Computed values

At the MACE-MPA-0 (machine-learned potential) level, Cd2ZnTe3 in P3m1 (P3m1 ordering, 17% unlike pairs) shows an energy relative to the P3m1 ordering with 33% unlike pairs of -0.742 meV atom⁻¹.
According to GFN1-xTB (tight binding), Ga2PAs in P3m1 (P3m1 ordering, 17% unlike pairs) has an energy relative to the P3m1 ordering with 33% unlike pairs of 2.338 meV atom⁻¹.